Calculated properties

formula	symmetry	system	method	result
L12 FePd3	Pm-3m	rhodium atom occupying a palladium lattice site (Rh_Pd), 1 in 24	DFT-PBEsol	electronic DOS in a window of about ±0.4 eV centered on the Fermi energy 1.030 states/eV per atom; spin polarization around the Fermi energy -47.13 %; max. atomic spin moment ms 3.296 μ_B
Ba1 Ge1 Ni2	R-3m	cobalt atom occupying a nickel lattice site (Co_Ni), 1 in 16	r²SCAN+rVV10	electronic DOS in a window of about ±0.4 eV centered on the Fermi energy 0.668 states/eV per atom
Co7Rh	Imm2	-	DFT (r2SCAN)	electronic DOS in a window of about ±0.4 eV centered on the Fermi energy 0.846 states/eV per atom; spin polarization around the Fermi energy -65.97 %; max. atomic spin moment ms 1.941 μ_B
ScZr3Zn8	P3m1	neutral Zr vacancy (next to 1 Sc, 12 Zn and 3 Zr), 36-atom cell	DFT (r2SCAN)	electronic DOS in a window of about ±0.4 eV centered on the Fermi energy 0.817 states/eV per atom